Relaxed structures from a DFT study of Ni(CH2CHCH2) adsorbed on Al-terminated NiAl(100)

They can include metastable forms and reference structures, such as a clean host or a free molecule. Learned potentials proposed many of the starting structures, and made any amorphous part.

A slab (Al48C3H5Ni37), relaxed in rev-vdW-DF2 with the first 48 atoms held:
93
Lattice="10.3862 0 0 -3.9947 9.5872 0 0 0 25" pbc="T T F"
Al 1.997 0.4 6
Al 5.992 1.198 6
Al -0.399 1.997 6
Al 3.595 2.796 6
Al 7.59 3.595 6
Al 1.198 4.394 6
Al 5.193 5.193 6
Al -1.198 5.992 6
Al 2.796 6.791 6
Al 6.791 7.59 6
Al 0.399 8.389 6
Al 4.394 9.188 6
Ni 0 0 7.44
Ni 3.995 0.799 7.44
Ni 7.989 1.598 7.44
Ni 1.598 2.397 7.44
Ni 5.593 3.196 7.44
Ni -0.799 3.995 7.44
Ni 3.196 4.794 7.44
Ni 7.19 5.593 7.44
Ni 0.799 6.392 7.44
Ni 4.794 7.19 7.44
Ni -1.598 7.989 7.44
Ni 2.397 8.788 7.44
Al 1.997 0.4 8.881
Al 5.992 1.198 8.881
Al -0.399 1.997 8.881
Al 3.595 2.796 8.881
Al 7.59 3.595 8.881
Al 1.198 4.394 8.881
Al 5.193 5.193 8.881
Al -1.198 5.992 8.881
Al 2.796 6.791 8.881
Al 6.791 7.59 8.881
Al 0.399 8.389 8.881
Al 4.394 9.188 8.881
Ni 0 0 10.321
Ni 3.995 0.799 10.321
Ni 7.989 1.598 10.321
Ni 1.598 2.397 10.321
Ni 5.593 3.196 10.321
Ni -0.799 3.995 10.321
Ni 3.196 4.794 10.321
Ni 7.19 5.593 10.321
Ni 0.799 6.392 10.321
Ni 4.794 7.19 10.321
Ni -1.598 7.989 10.321
Ni 2.397 8.788 10.321
Al 7.601 3.609 11.744
Al -1.212 5.981 11.746
Al 1.993 0.432 11.789
Al 5.987 1.184 11.752
Al -0.382 2.003 11.766
Al 3.584 2.798 11.787
Al 1.208 4.365 11.778
Al 5.162 5.205 11.78
Al 2.835 6.791 11.794
Al 6.767 7.591 11.793
Al 0.412 8.397 11.751
Al 4.393 9.17 11.774
Ni 7.982 1.622 13.146
Ni 0.812 6.372 13.11
Ni -1.586 8.008 13.12
Ni 10.379 0.008 13.198
Ni 5.63 3.18 13.18
Ni -0.776 3.997 13.249
Ni 7.137 5.587 13.2
Ni 3.998 0.786 13.252
Ni 3.141 4.802 13.299
Ni 2.393 8.76 13.26
Ni 1.589 2.407 13.366
Ni 4.833 7.212 13.416
Al -1.234 5.984 14.538
Al 6.025 1.202 14.583
Al -0.446 1.971 14.609
Al 3.645 2.784 14.608
Al 7.605 3.597 14.586
Al 5.183 5.141 14.616
Al 0.447 8.348 14.621
Al 4.391 9.261 14.614
Al 1.987 0.374 14.712
Al 2.778 6.806 14.746
Al 6.856 7.612 14.75
Al 1.145 4.435 14.753
Ni -1.423 7.905 15.858
C 1.728 6.7 16.548
C 1.248 5.237 16.621
C 0.604 7.761 16.657
H 2.004 4.628 17.148
H 1.009 8.698 17.079
H 0.307 5.135 17.194
H 2.459 6.904 17.354
H -0.173 7.423 17.398

A slab (Al48C3H5Ni37), relaxed in rev-vdW-DF2 with the first 48 atoms held:
93
Lattice="10.3862 0 0 -3.9947 9.5872 0 0 0 25" pbc="T T F"
Al 1.997 0.4 6
Al 5.992 1.198 6
Al -0.399 1.997 6
Al 3.595 2.796 6
Al 7.59 3.595 6
Al 1.198 4.394 6
Al 5.193 5.193 6
Al -1.198 5.992 6
Al 2.796 6.791 6
Al 6.791 7.59 6
Al 0.399 8.389 6
Al 4.394 9.188 6
Ni 0 0 7.44
Ni 3.995 0.799 7.44
Ni 7.989 1.598 7.44
Ni 1.598 2.397 7.44
Ni 5.593 3.196 7.44
Ni -0.799 3.995 7.44
Ni 3.196 4.794 7.44
Ni 7.19 5.593 7.44
Ni 0.799 6.392 7.44
Ni 4.794 7.19 7.44
Ni -1.598 7.989 7.44
Ni 2.397 8.788 7.44
Al 1.997 0.4 8.881
Al 5.992 1.198 8.881
Al -0.399 1.997 8.881
Al 3.595 2.796 8.881
Al 7.59 3.595 8.881
Al 1.198 4.394 8.881
Al 5.193 5.193 8.881
Al -1.198 5.992 8.881
Al 2.796 6.791 8.881
Al 6.791 7.59 8.881
Al 0.399 8.389 8.881
Al 4.394 9.188 8.881
Ni 0 0 10.321
Ni 3.995 0.799 10.321
Ni 7.989 1.598 10.321
Ni 1.598 2.397 10.321
Ni 5.593 3.196 10.321
Ni -0.799 3.995 10.321
Ni 3.196 4.794 10.321
Ni 7.19 5.593 10.321
Ni 0.799 6.392 10.321
Ni 4.794 7.19 10.321
Ni -1.598 7.989 10.321
Ni 2.397 8.788 10.321
Al 2.804 6.772 11.738
Al 0.379 8.389 11.738
Al 1.996 0.384 11.785
Al 6.003 1.222 11.76
Al -0.39 1.98 11.777
Al 3.609 2.804 11.784
Al 7.57 3.598 11.777
Al 1.2 4.386 11.78
Al 5.18 5.186 11.785
Al -1.207 5.99 11.78
Al 6.793 7.605 11.784
Al 4.412 9.207 11.76
Ni 0.817 6.418 13.147
Ni 2.39 8.778 13.117
Ni 4.036 0.775 13.187
Ni 1.619 2.392 13.236
Ni -0.82 3.963 13.187
Ni 7.178 5.609 13.237
Ni 4.756 7.219 13.187
Ni 0.009 0.009 13.339
Ni 8.003 1.619 13.266
Ni 5.598 3.207 13.34
Ni 3.155 4.787 13.3
Ni -1.588 7.948 13.3
Al 2.07 0.391 14.614
Al 6.006 1.139 14.593
Al 3.588 2.758 14.64
Al 5.158 5.257 14.615
Al 2.769 6.832 14.595
Al 6.758 7.568 14.64
Al 0.448 8.379 14.595
Al 4.334 9.177 14.593
Al -0.342 1.96 14.682
Al 7.534 3.634 14.684
Al 1.188 4.453 14.682
Al -1.139 6.004 14.683
Ni -0.831 3.944 15.784
H 9.272 1.276 16.868
H 7.208 2.652 16.873
C -0.507 2.196 16.989
C 7.824 3.567 16.995
H 0.482 1.989 17.408
H 7.254 4.398 17.42
C -1.24 3.321 17.543
H -0.837 3.924 18.359

A slab (Al48C3H5Ni37), relaxed in rev-vdW-DF2 with the first 48 atoms held:
93
Lattice="10.3862 0 0 -3.9947 9.5872 0 0 0 25" pbc="T T F"
Al 1.997 0.4 6
Al 5.992 1.198 6
Al -0.399 1.997 6
Al 3.595 2.796 6
Al 7.59 3.595 6
Al 1.198 4.394 6
Al 5.193 5.193 6
Al -1.198 5.992 6
Al 2.796 6.791 6
Al 6.791 7.59 6
Al 0.399 8.389 6
Al 4.394 9.188 6
Ni 0 0 7.44
Ni 3.995 0.799 7.44
Ni 7.989 1.598 7.44
Ni 1.598 2.397 7.44
Ni 5.593 3.196 7.44
Ni -0.799 3.995 7.44
Ni 3.196 4.794 7.44
Ni 7.19 5.593 7.44
Ni 0.799 6.392 7.44
Ni 4.794 7.19 7.44
Ni -1.598 7.989 7.44
Ni 2.397 8.788 7.44
Al 1.997 0.4 8.881
Al 5.992 1.198 8.881
Al -0.399 1.997 8.881
Al 3.595 2.796 8.881
Al 7.59 3.595 8.881
Al 1.198 4.394 8.881
Al 5.193 5.193 8.881
Al -1.198 5.992 8.881
Al 2.796 6.791 8.881
Al 6.791 7.59 8.881
Al 0.399 8.389 8.881
Al 4.394 9.188 8.881
Ni 0 0 10.321
Ni 3.995 0.799 10.321
Ni 7.989 1.598 10.321
Ni 1.598 2.397 10.321
Ni 5.593 3.196 10.321
Ni -0.799 3.995 10.321
Ni 3.196 4.794 10.321
Ni 7.19 5.593 10.321
Ni 0.799 6.392 10.321
Ni 4.794 7.19 10.321
Ni -1.598 7.989 10.321
Ni 2.397 8.788 10.321
Al 0.389 8.381 11.746
Al 1.998 0.389 11.77
Al 5.996 1.222 11.763
Al -0.395 1.992 11.784
Al 3.617 2.809 11.786
Al 7.578 3.599 11.784
Al 1.197 4.386 11.782
Al 5.176 5.185 11.79
Al -1.207 5.989 11.783
Al 2.802 6.769 11.755
Al 6.791 7.592 11.775
Al 4.407 9.207 11.759
Ni 2.399 8.786 13.142
Ni 4.02 0.768 13.19
Ni 7.979 1.611 13.248
Ni 1.636 2.384 13.223
Ni -0.826 3.98 13.243
Ni 0.814 6.407 13.185
Ni 4.761 7.231 13.207
Ni 0.016 -0.001 13.265
Ni 3.144 4.775 13.336
Ni 7.168 5.596 13.25
Ni -1.594 7.973 13.264
Ni 5.633 3.217 13.351
Al 2.039 0.395 14.621
Al 5.992 1.138 14.604
Al 3.616 2.743 14.635
Al 5.156 5.257 14.619
Al 2.775 6.84 14.611
Al 6.767 7.582 14.625
Al 0.432 8.378 14.609
Al 4.369 9.207 14.614
Al -0.361 1.951 14.655
Al 7.566 3.605 14.727
Al 1.179 4.404 14.673
Al -1.173 6.032 14.664
Ni -0.783 3.973 15.836
C 7.808 3.63 17.031
H 7.091 2.799 17.09
H 7.352 4.594 17.29
C -1.285 3.336 17.634
H 9.35 2.291 17.842
C -0.313 4.334 17.832
H -0.604 5.378 17.966
H 0.662 4.059 18.234

A slab (Al48C3H5Ni37), relaxed in rev-vdW-DF2 with the first 48 atoms held:
93
Lattice="10.3862 0 0 -3.9947 9.5872 0 0 0 25" pbc="T T F"
Al 1.997 0.4 6
Al 5.992 1.198 6
Al -0.399 1.997 6
Al 3.595 2.796 6
Al 7.59 3.595 6
Al 1.198 4.394 6
Al 5.193 5.193 6
Al -1.198 5.992 6
Al 2.796 6.791 6
Al 6.791 7.59 6
Al 0.399 8.389 6
Al 4.394 9.188 6
Ni 0 0 7.44
Ni 3.995 0.799 7.44
Ni 7.989 1.598 7.44
Ni 1.598 2.397 7.44
Ni 5.593 3.196 7.44
Ni -0.799 3.995 7.44
Ni 3.196 4.794 7.44
Ni 7.19 5.593 7.44
Ni 0.799 6.392 7.44
Ni 4.794 7.19 7.44
Ni -1.598 7.989 7.44
Ni 2.397 8.788 7.44
Al 1.997 0.4 8.881
Al 5.992 1.198 8.881
Al -0.399 1.997 8.881
Al 3.595 2.796 8.881
Al 7.59 3.595 8.881
Al 1.198 4.394 8.881
Al 5.193 5.193 8.881
Al -1.198 5.992 8.881
Al 2.796 6.791 8.881
Al 6.791 7.59 8.881
Al 0.399 8.389 8.881
Al 4.394 9.188 8.881
Ni 0 0 10.321
Ni 3.995 0.799 10.321
Ni 7.989 1.598 10.321
Ni 1.598 2.397 10.321
Ni 5.593 3.196 10.321
Ni -0.799 3.995 10.321
Ni 3.196 4.794 10.321
Ni 7.19 5.593 10.321
Ni 0.799 6.392 10.321
Ni 4.794 7.19 10.321
Ni -1.598 7.989 10.321
Ni 2.397 8.788 10.321
Al 1.204 4.407 11.748
Al 1.987 0.381 11.756
Al 5.992 1.216 11.791
Al -0.42 1.985 11.761
Al 3.617 2.801 11.758
Al 7.586 3.567 11.783
Al 5.199 5.198 11.783
Al -1.188 5.997 11.766
Al 2.792 6.8 11.78
Al 6.794 7.588 11.787
Al 0.399 8.389 11.78
Al 4.387 9.197 11.783
Ni 1.598 2.397 13.149
Ni 10.38 0.007 13.233
Ni 3.939 0.815 13.204
Ni -0.759 3.978 13.185
Ni 3.192 4.777 13.201
Ni 7.224 5.562 13.208
Ni 4.78 7.219 13.243
Ni 7.984 1.551 13.349
Ni 5.59 3.253 13.336
Ni 0.805 6.396 13.256
Ni -1.6 7.972 13.277
Ni 2.4 8.808 13.264
Al 1.968 0.413 14.615
Al 5.916 1.208 14.617
Al -0.348 2.018 14.607
Al 3.545 2.796 14.614
Al 7.65 3.596 14.628
Al 1.214 4.37 14.608
Al -1.181 5.952 14.619
Al 0.398 8.417 14.624
Al 5.199 5.213 14.673
Al 2.752 6.751 14.656
Al 6.832 7.568 14.663
Al 4.41 9.213 14.727
Ni 4.774 7.175 15.837
C 4.438 8.98 17.023
H 7.602 0.112 17.081
H 5.401 9.436 17.283
C 4.139 7.689 17.632
C 5.135 6.717 17.835
H 3.094 7.444 17.841
H 6.18 7.005 17.966
H 4.857 5.744 18.242

A slab (Al48C3H5Ni37), relaxed in rev-vdW-DF2 with the first 48 atoms held:
93
Lattice="10.3862 0 0 -3.9947 9.5872 0 0 0 25" pbc="T T F"
Al 1.997 0.4 6
Al 5.992 1.198 6
Al -0.399 1.997 6
Al 3.595 2.796 6
Al 7.59 3.595 6
Al 1.198 4.394 6
Al 5.193 5.193 6
Al -1.198 5.992 6
Al 2.796 6.791 6
Al 6.791 7.59 6
Al 0.399 8.389 6
Al 4.394 9.188 6
Ni 0 0 7.44
Ni 3.995 0.799 7.44
Ni 7.989 1.598 7.44
Ni 1.598 2.397 7.44
Ni 5.593 3.196 7.44
Ni -0.799 3.995 7.44
Ni 3.196 4.794 7.44
Ni 7.19 5.593 7.44
Ni 0.799 6.392 7.44
Ni 4.794 7.19 7.44
Ni -1.598 7.989 7.44
Ni 2.397 8.788 7.44
Al 1.997 0.4 8.881
Al 5.992 1.198 8.881
Al -0.399 1.997 8.881
Al 3.595 2.796 8.881
Al 7.59 3.595 8.881
Al 1.198 4.394 8.881
Al 5.193 5.193 8.881
Al -1.198 5.992 8.881
Al 2.796 6.791 8.881
Al 6.791 7.59 8.881
Al 0.399 8.389 8.881
Al 4.394 9.188 8.881
Ni 0 0 10.321
Ni 3.995 0.799 10.321
Ni 7.989 1.598 10.321
Ni 1.598 2.397 10.321
Ni 5.593 3.196 10.321
Ni -0.799 3.995 10.321
Ni 3.196 4.794 10.321
Ni 7.19 5.593 10.321
Ni 0.799 6.392 10.321
Ni 4.794 7.19 10.321
Ni -1.598 7.989 10.321
Ni 2.397 8.788 10.321
Al 2.787 6.805 11.732
Al 1.977 0.413 11.78
Al 5.987 1.194 11.783
Al -0.406 1.981 11.79
Al 3.592 2.811 11.774
Al 7.619 3.544 11.78
Al 1.19 4.406 11.769
Al 5.222 5.183 11.76
Al -1.205 5.986 11.767
Al 6.803 7.574 11.76
Al 0.388 8.443 11.772
Al 4.395 9.183 11.762
Ni 1.597 2.443 13.212
Ni 5.599 3.184 13.212
Ni 3.209 4.841 13.155
Ni 7.246 5.481 13.247
Ni 0.767 6.457 13.185
Ni 4.784 7.179 13.179
Ni -1.603 8.023 13.22
Ni 2.427 8.778 13.239
Ni 3.911 0.947 13.33
Ni 8.016 1.449 13.349
Ni -0.744 3.994 13.268
Ni 6.325 9.51 13.304
Al 6.82 7.495 14.549
Al 1.927 0.424 14.616
Al 5.957 1.191 14.605
Al -0.358 1.985 14.619
Al 7.627 3.496 14.601
Al 5.264 5.181 14.631
Al -1.16 6.014 14.622
Al 2.74 6.837 14.561
Al 0.371 8.469 14.58
Al 1.219 4.432 14.674
Al 3.582 2.914 14.777
Al 4.381 9.062 14.794
Ni 3.288 5.044 15.847
C 4.121 8.241 16.674
C 3.196 7.036 16.853
H 2.139 7.315 16.991
H 5.129 7.979 17.041
H 3.744 9.045 17.333
C 3.61 5.868 17.591
H 4.632 5.831 17.978
H 2.871 5.344 18.208
